{"compound": "amorphous Al2O3 with 7.2×10¹⁴ OH/cm²", "system": "reaction O-H* + Ru(dmbd)(CO)3 → O-Ru(CO)3(dmbd·H)* (Ru(dmbd)(CO)3 = tricarbonyl(2,3-dimethylbutadiene)ruthenium), surface cell area 1.11 nm², p = 10 Pa", "method": "transition-state theory on r2SCAN+rVV10", "remark": "this method missed its lab check on sticking probabilities; a lower path may exist; one patch of a glass that a learned potential made; the product can fall back, so it assumes a further step that takes 1 s; the slab has a lower form; with estimated vibrations", "log10 of the net rate per site in s⁻¹, ignoring competing reactions (150 °C)": -11.0, "log10 of the net rate per site in s⁻¹, ignoring competing reactions (250 °C)": -11.7, "log10 of the net rate per site in s⁻¹, ignoring competing reactions (350 °C)": -12.2, "log10 of the net rate per site in s⁻¹, ignoring competing reactions (450 °C)": -12.5}